aqueous [Bi(NO3)(H2O)7]²⁺ (square antiprismatic, singlet, ligand bound by 1 O; ligand, in any protonation state: nitrate) was studied in B3LYP-D4/C-PCM with no outer waters, where its O-H bond length of the most positive H equals 0.973 Å, its zero-point energy equals 489.3 kJ/mol and its coordination number of Bi equals 8.
Within transition-state theory on rev-vdW-DF2//r2SCAN+rVV10, the reaction Ru(tmm)(CO)3 → Ru(tmm)(CO)2* + CO* (Ru(tmm)(CO)3 = tricarbonyl(trimethylenemethane)ruthenium) at a full inhibitor layer of trichloro(propyl)silane (bound by Si(nPr)Cl3 → SiC3H7Cl2* + Cl*; 1.7 per nm²), less one molecule per cell, on clean (100)-oriented TiN surface (cell footprint 1.78 nm², gas pressure set to 10 Pa) (remark: not checked against measurements; a by-product's leaving isn't counted; from a constrained structure, not a true saddle; its electronic state is in doubt; the product can fall back, so it assumes a further step that takes 1 s; with estimated vibrations) is found to have a log10 of the net rate per site in s⁻¹, ignoring competing reactions (150 °C) of -6.0, a log10 of the net rate per site in s⁻¹, ignoring competing reactions (250 °C) of -7.5 and a log10 of the net rate per site in s⁻¹, ignoring competing reactions (350 °C) of -8.4.
Within optB88-vdW//rev-vdW-DF2, the reaction SiH2Br2* → SiH2Br* + Br* on Si-terminated TaSi2(10-12) (remark: not checked against measurements) is found to have a reaction energy (each species adsorbed separately) of -0.72 eV.
Within HSE06-D3(BJ)//r2SCAN+rVV10, the reaction N-H* + MoO2Cl2 → N-MoO2Cl* + HCl at a full inhibitor layer of HCOOH (bound by HCOOH + NH2* → CHO2* + NH3; 4.3 per nm²) on non-crystalline Si₃N₄ with 4.3 surface NH₂ and 4.3 surface NH per square nanometer (in-plane cell area 1.16 nm²) (remark: not checked against measurements; its edge-sharing tetrahedra may be unusually reactive; one patch of a glass that a learned potential made; the slab has a lower form) is found to have a reaction energy (from the separated reactants to the adsorbed products) of -0.76 eV.
Within HSE06, polar orthorhombic (Pca21) HfO2 with Sc on 6.25% of the cation sites, compensating vacancies on 1.56% of the O sites and uncompensated vacancies on 1.56% of the O sites (stress-free, one quasi-random Hf30Sc2O62 cell, single domain, axis 1 the long one and 3 along the polarization as counted from fluorite) (remark: not checked against measurements) is found to have a piezoelectric constant e33 of -1.22 C/m², a piezoelectric constant e31 of -1.54 C/m², a piezoelectric constant e32 of -1.22 C/m², a piezoelectric constant e15 of -0.25 C/m² and a piezoelectric constant e24 of 0.55 C/m².
Within r2SCAN+rVV10, the reaction Ga (adatom) + In (top layer) → Ga (top layer) + In (adatom) (an adatom's exchange into the top layer) on clean (110) face of InP (in-plane supercell area 1.47 nm²) (remark: not checked against measurements) is found to have an activation barrier of 1.02 eV and a reverse barrier of 1.50 eV.
Within r2SCAN+rVV10, the etch step (*NH)3SiF + HCl(g) → (*NH)2SiClF + *NH2 (HCl breaking the Si-N back bond; NH in place of three of the site's O neighbours) on α-cristobalite SiO2(101) with 4.9 single silanols per nm² (1.63 nm² cell) (remark: this method missed its lab check on barriers; a higher saddle may lie on the way; the saddle covers only a later part of the step) is found to have an activation barrier (from the adsorbed state) of 0.69 eV, a transition-state energy (relative to the separated reactants) of 0.19 eV and an overall barrier (largest rise from any state to a later one) of 0.69 eV.
Within LC-ωPBE-D3(BJ)/SMD//B3LYP-D4, the aqueous cleavage of the Si-Cl bond of Si(OSiH3)3-Cl (a cluster model of SiO2 with leftover Cl) by HF (explicit solvation by 3 extra waters, 1 molar etchant, direct channel, not via an adduct) (remark: this method missed its lab check) is found to have a Gibbs energy of the reactant complex relative to the separated reactants (25 °C) of 38.9 kJ/mol, a Gibbs energy of the transition state relative to the separated reactants (Si-F forms, Si-Cl breaks and H transfer, 25 °C) of 55.2 kJ/mol and a Gibbs energy of the product complex relative to the separated reactants (25 °C) of -14.1 kJ/mol.